Zr2S3 (space group #12) | DFT (r2SCAN) | planar-surface αs 54 % | light transmittance τv of a layer of thickness 200 nm under daylight illumination 0.0 %